Calculations on Hf2ZrNbO8 [Pmm2] (biaxial ε∥ = -0.75%, (001) plane) with DFT-PBE (remark: doubtful) yield a density of electronic states g(E) within roughly 0.4 eV on either side of the Fermi level of 0.262 states/eV per atom.

Calculations on HfSi2N4 [I-42d] with DFT-PBE yield a ΔEf of -1.1 eV/atom.

Calculations on Ag6Al5InO12 [P-31m] with RPBE (remark: doubtful: it includes the strain energy of another functional's geometry) yield a ΔEf of -1.6 eV/atom.

Measurements on MoN (phase not stated) find a formation enthalpy of -70 kJ/mol. Calculations on NiAs-type MoN with LAK (remark: doubtful: it includes the strain energy of another functional's geometry) yield a ΔEf of -0.4 eV/atom.

With DFT-PBE, we obtain for ScGe2TaS6 [Fm-3m] a mass per unit volume of 4.085 g/cm3, a mean NN distance of 2.608 angstrom, a lattice constant a of 9.712 angstrom and a mean bond length between the Ge site and its 12 nearest neighbours of 3.434 angstrom.

Calculations on SrCaCo4O8 [Imm2] with PBE+U yield a ΔEf of -1.9 eV/atom.

Calculations on PtAgCu3 [Cm] with PET-OMat-S (machine-learned potential) yield an incompressibility of 144 GPa.

Calculations on ordered Si1.5Ge1.5N4 [Cc] with DFT-PBEsol yield a lattice constant a of 7.967 angstrom, a lattice parameter b of 13.87 angstrom, a cell parameter along the c axis of 5.792 angstrom, a mass per unit volume of 4.299 g/cm3, a mean NN distance of 1.756 angstrom and an angle β between the conventional lattice vectors a and c of 90.60 °.

With PET-OMat-S (machine-learned potential), we obtain for ordered Sn0.6Ge0.2Si0.2 [R3m] (biaxial ε∥ = -3%, (0001) plane) a V/N of 29 A^3/atom.

Calculations on Li14Mn2O9 [P-3] with DFT-r2SCAN yield a magnetic moment of 0.4 μB per atom.

With vdW-DF-C09, we obtain for ordered Zr0.125Ti0.875N [C2/m] (biaxial ε∥ = +0.5%, (001) plane) a calculated Eg of 0.0 eV.

Calculations on SrBaH4 [P4/mmm] with AM05 yield a directional harmonic mean hole mass ⟨1/mh*⟩⁻¹ of 0.322 mₑ.

Calculations on Hf2IrAgSn2 [R3m] with SCAN (remark: doubtful: it includes the strain energy of another functional's geometry) yield a ΔEf of -0.6 eV/atom.

With rigid-ion Morse (force field), we obtain for ordered Sn0.5Ge0.25Si0.25O2 [Cmmm] (+2.4% uniaxial strain parallel to [001]) an elastic strain energy of 6.036 meV atom⁻¹ and a σ_uniaxial (tensile > 0) of 7.676 GPa.

With TPSS, we obtain for a two-dimensional structure of Bi3Sb3Se2STe6 (remark: doubtful) an ionization potential of 5.9 eV.

With MACE-MPA-0 (machine-learned potential), we obtain for SnO2 [P6222] an E − E(Fddd) of -2.06 meV atom⁻¹.